First-principles data

Formula & Space group & Functional & Result \\
\hline
Mn1 Na3 Rh3 S8 & R$\bar{3}$m & r²SCAN & mean spins with what they induce (Mn) 3 μB \\
Sr3Cu4Si4 & Immm & r²SCAN & width of hyperbolic range 0.23 eV; mean interband ε2 from 800 to 2500 nm 24 \\
NaGdW2O8 & I-4 & r²SCAN & elastic constant (C11) 150 GPa; elastic constant (C12) 66.2 GPa; elastic constant (C13) 46.5 GPa; elastic constant (C33) 131 GPa; elastic constant (C44) 28.8 GPa; elastic constant (C66) 41.6 GPa \\
CuCrZrS4 & Imma & r²SCAN & elastic constant (C44) 47.1 GPa; elastic constant (C55) 40.0 GPa; elastic constant (C66) 32.4 GPa \\
Fe1 Sb2 Se4 & C2/m & r2SCAN+rVV10 & mean Bader basin volume (Fe) 12.3 Å³; mean Bader basin volume (Sb) 23.7 Å³; mean Bader basin volume (Se) 29.4 Å³ \\
Br5 Ga1 In4 & I4/m & r2SCAN+rVV10 & formation energy -0.63 eV per atom \\
Ag1 Br4 Cs1 Sr1 & P2$_1$/m & r2SCAN+rVV10 shifted to the HSE06 gap & refractive index at long wavelengths 1.81; electronic permittivity 3.27; refractive index at 589 nm 1.85; birefringence at long wavelengths 0.044; birefringence at 589 nm 0.046; Abbe number 31 \\
Cu1 Mg2 Y2 & Ibam & r²SCAN & absorption of a small sphere in water (400 to 700 nm) 19 μm²/μm³; absorption of a small sphere in water (700 to 1350 nm) 4.8 μm²/μm³ \\
Ni2 Rh1 Ta2 & P4/mbm & r²SCAN & electrons per atom (filled shells, Ta 5d) 4.0; band centre from the Fermi level (filled shells, Ta 5d) -3.16 eV; electrons per atom (filled shells, Ni 3d) 8.7; band centre from the Fermi level (filled shells, Ni 3d) -2.97 eV; electrons per atom (filled shells, Rh 4d) 8.2; band centre from the Fermi level (filled shells, Rh 4d) -3.02 eV \\
C31H32BrN3O3 & P1 & HSE & theoretical least direct gap 3.92 eV; theoretical band gap with spin-orbit coupling 3.92 eV \\
Ca5 N2 S2 & C2/m & r²SCAN & gap slope with pressure 28.8 meV/GPa; theoretical gap slope with log volume -1.84 eV; theoretical least direct gap slope with log volume -2.41 eV; hydrostatic bulk modulus 63.7 GPa \\
NbFeB4 & P6/mmm & r²SCAN & unscreened plasma energy of free electrons 3.09 eV; lowest plasmon 23.48 eV; sunlight absorbed by an opaque piece 42 %; daylight through a 10 nm film 17 %; mean interband ε2 from 800 to 2500 nm 38 \\